{"compound": "HfO2", "space_group": "Pca21", "system": "Y on Hf's site next to Y on Hf's site, charge -1, spin 1/2, about C1 symmetry, nucleus: Hf with 7 O at 2.05 to 2.21 Å, 2.12 Å from the atom with the most spin", "method": "PBEsol on HSE06 geometries", "remark": "this charge is never the stable one; the electron may be partly the host's own; the isotropic part lacks core polarization", "¹⁷⁷Hf Fermi contact hyperfine interaction [MHz]": -14.0, "axial part (A∥ − A_iso)/2 of the ¹⁷⁷Hf hyperfine tensor [MHz]": -0.43}
{"compound": "bare rutile SnO2(110) slab", "system": "etch step Br2(g) → Br (on 1 O) + Br (on 1 Sn) (Br2 breaking its Br-Br bond), lateral cell size: 1.29 nm²", "method": "r2SCAN+rVV10", "remark": "sensitive to the slab's thickness", "ΔE_ZPE of adsorption into the pre-reaction state [eV]": 0.02, "change in zero-point energy from the separated reactants to the product [eV]": 0.02}
{"compound": "a free-standing (001) film of 6 cation layers cut from polar orthorhombic (Pca21) ZrO2", "system": "polar axis c, 1×2 cell, with 2 × (OH⁻ added on the positive face and H⁺ added on the negative face), doped with 2 In for Zr and 1 O vacancy per 53 Å² cell, dopants in the outermost cation layer at the polarization's negative face", "method": "LDA on r2SCAN+rVV10 geometries", "remark": "the same calculation in r2SCAN+rVV10 missed its lab check; includes a rearrangement of a face with the dopants in the middle", "In segregation energy relative to the film centre, negative when favourable [eV per In]": -0.525}
{"compound": "gaseous Ta(NMe2)5", "system": "name: pentakis(dimethylamido)tantalum (PDMAT)", "method": "binary-encounter-Bethe (BEB) theory on G0W0 levels//ωB97X-D3(BJ)", "remark": "not checked against measurements", "total ionisation cross section σ_ion for 8 eV electrons [Å²]": 0.279, "total ionisation cross section σ_ion for 10 eV electrons [Å²]": 2.01, "total ionisation cross section σ_ion for 12 eV electrons [Å²]": 4.20, "total ionisation cross section σ_ion for 15 eV electrons [Å²]": 9.37, "total ionisation cross section σ_ion for 20 eV electrons [Å²]": 20.6, "total ionisation cross section σ_ion for 30 eV electrons [Å²]": 36.5}
{"compound": "Cr(111)/Pca2_1-HfO2(111)/Cr(111) junction in short circuit", "system": "6-cation-plane slab, chromium in the bcc structure strained in plane to fit the ferroelectric, abrupt interfaces, no domain walls, polarization taken relative to the cubic CaF2-type phase", "method": "RPBE on r2SCAN+rVV10 geometries", "remark": "the same calculation in r2SCAN+rVV10 missed its lab check; the electrode is strained by up to 5.6%; sensitive to spin; includes any change in the interface's bonding", "n-type SBH difference between polarization states (away from minus toward the electrode) [eV]": -0.43}
{"compound": "SnCl4 adsorbed on bare cubic TaN(100), distorted", "system": "coverage 0.65 per nm², intact", "method": "vdW-DF2", "remark": "partly dissociated, with a bond stretched by over 18%; the thin slab distorts; the surface is metastable, as it has a lower form; at best metastable, as a reacted form is lower in r2SCAN+rVV10", "shortest bond from adsorbate Cl to surface Ta [Å]": 2.56}
{"compound": "MFM capacitor of tetragonal (P4mm) PbTiO3 (001) with its Ni-terminated NiAl(001) top and bottom electrodes shorted", "system": "16 cation planes, lower termination TiO2, upper termination PbO, CsCl-structured NiAl electrodes epitaxially strained to the film, no intermixing, single domain", "method": "r2SCAN+rVV10", "remark": "not checked against measurements", "lower principal value of the electrode's lattice-mismatch strain when fitted to the film (positive if stretched) [%]": -4.0, "maximum principal strain of the electrode matched to the film (tensile positive) [%]": -4.0}
{"compound": "V on Si's site near the interface of nitrided SiO2 on the polar faces of 4H-SiC", "system": "3.1 Å into 4H-SiC from interface 1, Si face (0001) of 4H-SiC against nitrided SiO2", "method": "HSE06", "remark": "one site in one model", "(+1/0) charge transition level above the VBM of 4H-SiC [eV]": 0.76, "(0/-1) charge transition level above the VBM of 4H-SiC [eV]": 1.70}
{"compound": "monoclinic ZrO2", "space_group": "P21/c", "system": "Mg on Zr's site next to a vacancy of O, charge -2, on the O site with 4 Zr at 2.15 to 2.27 Å, atom: Mg with 6 O at 2.02 to 2.43 Å, part of the defect", "method": "PBEsol ΔSCF on r2SCAN geometries", "remark": "such values missed their lab check, which had only other elements; the frozen core may make Mg's shifts 10 to 20% too large", "Mg 2p binding energy minus that of magnesium substituting for zirconium in charge state -2 [eV]": -0.17}
{"compound": "interstitial F at the Σ5 (310)[001] symmetric tilt grain boundary in θ-CuAl2", "system": "areal solute density 1.1 atoms/nm²", "method": "r2SCAN + Landauer transport", "remark": "this method missed its lab check on pure metals' clean boundaries; may include another fault beside the boundary; may not be converged", "RA_doped − RA_clean [fΩ m²]": 0.122, "AR [fΩ m²]": 0.625, "average reflection probability R [%]": 36.6, "Landauer conductance divided by cross-sectional area [×10¹⁵ S/m²]": 0.5867}
{"compound": "diffusion of the interstitial N along the coincidence interface of Al-terminated θ-CuAl2(001) with O-terminated α-quartz SiO2(0001)", "system": "matched at 3:5 surface cells, rotated by 15°, SiO2 strained by 3.5% and -0.4%", "method": "PBEsol", "remark": "the same calculation in r2SCAN missed its lab check; an idealized interface; some host atoms leave their sites in the lowest form", "defect segregation energy with respect to bulk CuAl2 (negative = bound) [eV]": -1.04}
{"compound": "sodium and aluminum co-doped ZnO, rocksalt phase, at 8.33% and 8.33% of the cation sites, respectively", "system": "cell and ions relaxed to zero stress, single Zn40Na4Al4O48 SQS cell", "method": "PBEsol", "remark": "the same calculation in r2SCAN+rVV10 missed its lab check", "energy relative to the wurtzite phase [meV per formula unit]": 120.0}
{"compound": "a-In–Ga–Zn–O with cation ratio In:Ga:Zn = 5:1:3", "system": "In atom (bonded to 6 O at 2.10 to 2.33 Å), undefected host, quenched structure no. 6", "method": "LAK on r2SCAN geometries", "remark": "such values missed their lab check, which had only other elements; a learned potential made the glass", "¹¹⁵In nuclear quadrupole coupling constant (C_Q) [MHz]": 161}
{"compound": "pristine Al(111) surface", "system": "reaction AlHMe2 → AlMe2* + H* (dissociative adsorption), 1.10 nm² simulation cell", "method": "r2SCAN+rVV10", "ΔZPE‡ (transition state minus adsorbed state) [eV]": -0.11, "zero-point vibrational energy (ZPVE) correction to the TS energy, relative to the separated reactants [eV]": -0.05, "ZPE(adsorbed state before reaction) − ZPE(separated reactants) [eV]": 0.06, "zero-point vibrational energy (ZPVE) correction to the reaction energy of the product relative to the separated reactants [eV]": -0.02}
{"compound": "monolayer SnSSe on monolayer SnS2, Se-Sn-S from the bottom, in the stacking halfway between AbC AbC and AbC BcA", "system": "sites labeled bottom to top, uppercase for anions and lowercase for cations, strained to the same lattice parameter", "method": "LDA", "remark": "not checked against measurements", "stacking energy relative to AbC AbC [meV per unit cell]": 31.68, "interlayer distance between facing atomic planes [Å]": 3.022, "out-of-plane potential difference (top minus bottom, in vacuum) [mV]": -221.6}
{"compound": "pristine Zn-O bond near the interface of non-crystalline Al2O3 on ZnO(11-20)", "system": "0.1 Å into the ZnO from interface 1, total charge 0, reaction: Zn-O + H2 → Zn-H + H-O", "method": "RPBE", "remark": "one path at one site in one model; the reactants have a lower arrangement; not checked against measurements", "forward activation energy [eV]": 0.24, "ΔE_rxn [eV]": -0.20}
{"compound": "interstitial O near the interface of amorphous ZrO2 on amorphous Al2O3", "system": "2.7 Å into the amorphous Al2O3 from interface 1, bonded to 1 Al + 1 O at charge +2, bonded to 2 Al + 1 Zr at charge -2", "method": "HSE06", "remark": "one site in one model", "net spin moment, q = +2 [μB]": 0.00, "nearest-neighbor distance of the O atom, to O, charge state +2 [Å]": 1.437, "partial charge of the oxygen atom from intrinsic atomic orbitals, charge state +2 [e]": -0.44}
{"compound": "cubic Y2O3", "space_group": "Ia-3", "system": "Ca on Y's site next to Hf on Y's site, in its lowest form at each charge", "method": "HSEsol", "remark": "not checked against measurements", "ε(0/-1) − E_v [eV]": 5.46, "pressure coefficient of ε(0/-1) − E_V [meV/GPa]": 19, "pressure coefficient of the energy separation from the (0/-1) level up to the CBM [meV/GPa]": 8}
{"compound": "entrance-channel complex of the gas-phase MoI4 + SiH2Cl2 → MoHI3 + SiHCl2I exchange reaction", "system": "on the triplet surface", "method": "PW6B95-D3(BJ)//ωB97X-D3(BJ)", "remark": "not checked against measurements", "enthalpy change from the free reactants at 298 K [kJ/mol]": -16.3}
{"compound": "diamond-cubic Ge", "system": "Cr at a substitutional site (CrGe), charge q = 0, 2S = 2, n_def = 1×10²⁰ cm⁻³, T = 300 K, BTE-RTA", "method": "r2SCAN + T-matrix and Boltzmann transport", "remark": "this method missed its lab check; leaves out scattering by the defect's spin or reorientation", "phonon frequency f_50 at 50% of the accumulated κ_ph [THz]": 1.1, "phonon MFP at 50% thermal conductivity accumulation [nm]": 480}
{"compound": "cubic SrTiO3 (Pm-3m) doped with Si on 3.7% of the Ti sites (6.2×10²⁰ cm⁻³)", "system": "neutral dopants in a periodic supercell, undoped r2SCAN lattice parameters, without SOC", "method": "TASK on r2SCAN geometries", "remark": "not checked against measurements", "Ω_cell × rms electron–dopant matrix element M_kk′ for k and k′ 0.54 Å⁻¹ apart at 0.04 eV from the band edge [eV Å³]": 33}
{"compound": "Au_n cluster (n = 3) on silylated α-cristobalite SiO2(101) (OSiMe3 coverage 2.4 nm⁻², OH coverage 2.4 nm⁻²)", "system": "lowest in energy among the heaped or upright isomers", "method": "r2SCAN+rVV10", "remark": "may include a change of the surface itself; an atom lies within the surface", "shortest Au-Au distance in the cluster [Å]": 2.52, "shortest distance to a surface H atom [Å]": 2.01, "Σq_Bader over the cluster atoms [e]": -0.07, "cluster net spin magnetic moment from Hirshfeld analysis [μB]": 0.7, "adhesion energy relative to the free cluster frozen in its supported geometry (positive = bound) [eV]": 1.80}
{"compound": "cubic C1 Hf1", "space_group": "Fm-3m, #225", "system": "vacancy-mediated migration of Mg, replacing hafnium, with a hafnium-site vacancy as its partner", "method": "RPBE on r2SCAN geometries", "remark": "the same calculation in r2SCAN missed its lab check; a lower path may be missing", "diffusion activation energy at constant vacancy concentration [eV]": 3.28}
{"compound": "amorphous In-Ga oxide (In:Ga = 3:1)", "system": "O atom (bonded to 3 In; 2.49 Å from the defect) at an O vacancy holding two H (charge 0; as two H on metals; the missing O was bonded to 3 In and 1 Ga; nearest metals Ga at 2.1 Å, In at 2.2 Å, In at 2.2 Å, In at 2.3 Å and In at 3.6 Å)", "method": "r²SCAN", "remark": "not checked against measurements; a learned potential made the glass; with the core hole its sign may differ", "initial-state O 1s core-level shift (CLS) from the mean O binding energy in the defect-free film [eV]": -0.56, "initial-state O 1s core-level binding energy shift relative to the same atom in the defect-free structure [eV]": -0.10}
{"compound": "bare InP(110) surface", "system": "etch step *PH2 + *PH → *P + PH3(g) (PH3 forming from PH2 and a neighbouring PH; once the site has reacted with 3 HBr), in-plane supercell area: 1.47 nm2", "method": "RPBE//r2SCAN+rVV10", "remark": "not checked against measurements; other bonds change too; the initial surface may have a lower form; the reference surface relaxed to a lower form", "ΔE_rxn including desorption of the products [eV]": 1.10, "reaction energy to the separated products, at the best site found [eV]": 0.44}
{"compound": "single cobalt adatom on Cu(100) whose surface layer is a quarter Pd", "method": "transition-state theory on r2SCAN+rVV10", "remark": "not checked against measurements; the added element's arrangement is assumed; the prefactor is assumed, and may be tenfold off", "atomic exchange rate per path, adatom with surface atom, at 25 °C [s⁻¹]": 0.0013, "atomic exchange rate per path, adatom with surface atom, at 100 °C [s⁻¹]": 1.6, "atomic exchange rate per path, adatom with surface atom, at 250 °C [s⁻¹]": 5800, "atomic exchange rate per path, adatom with surface atom, at 400 °C [s⁻¹]": 530000}
{"compound": "tetragonal (P42/nmc) Hf0.5Zr0.5O2 with Ti on 12.5% of the cation sites", "system": "clamped to the polar phase's (111) plane at +2% biaxial strain, in its own lowest orientation, one quasi-random Hf14Zr14Ti4O64 cell", "method": "r2SCAN+rVV10", "remark": "the tetragonal cell is distorted, and is tetragonal only on average", "volume/cation [Å^3]": 33.62, "mean of the two in-plane normal stresses (positive in tension) [GPa]": 0.9}
{"compound": "added Ti atom in organosilicate glass (SiCOH), methyl-to-silicon ratio 2:3", "system": "charge +1 e, most stable site in each amorphous cell, cell-averaged", "method": "r²SCAN", "remark": "the glass is a bond-switching model", "net Bader charge of Ti [e]": 1.80, "net spin magnetization [μB]": 1}
{"compound": "one Rh-for-Si substitution 2.7 Å deep in IrSi(011) with Si termination", "system": "axis convention b < a < c", "method": "r2SCAN+rVV10 on rescaled rev-vdW-DF2 geometries", "remark": "the same calculation in rev-vdW-DF2 missed its lab check on pure metals; a whole plane shifted sideways, so it may depend on the slab's size; reference state: a whole plane shifted sideways, so it may depend on the slab's size", "energy change on moving the impurity to this site from an equivalent site 4.5 Å below the surface [eV]": 0.35}
{"compound": "diamond cubic Si", "space_group": "Fd-3m, #227", "system": "Co–In complex (Co(i)–In(Si)), charge 0, spin 1, about C3v symmetry, nucleus: Si with 4 Si at 2.36 to 2.39 Å and 1 Co at 2.73 Å, 2.73 Å from the atom with the most spin, mean of 3 alike", "method": "DD-PBE0 on HSE06 geometries", "net unpaired spin inside the atomic Voronoi polyhedron [electrons]": -0.005}
{"compound": "Si3Ge in the P-4m2 structure with 3.12% substitution of Ge by In (3.8×10²⁰ cm⁻³)", "system": "ordered alloy, neutral dopants in a periodic supercell, undoped r2SCAN lattice parameters, without SOC", "method": "r²SCAN", "remark": "the same calculation in HSE06 missed its lab check", "calculated Δ(E_C − E_V) of the pristine host with the same density p of jellium-compensated holes [eV]": 0.008, "hole optical effective mass (undoped host, same hole concentration, jellium background) [m_0]": 0.324, "unscreened free-carrier plasma energy of the dopant-free host under p-type jellium doping to the same carrier concentration [eV]": 1.27}
{"compound": "Ti-site Bi in amorphous Ti47N33O20", "system": "mean value over the sites sampled", "method": "RPBE on r2SCAN geometries", "remark": "not checked against measurements; a learned potential made the glass; other atoms move most in some hops; some hops don't start from their lowest state; only 2 sites gave a value; sites were chosen for an easy hop of the host's atom", "migration barrier into a neighboring Ti vacancy [eV]": 0.25}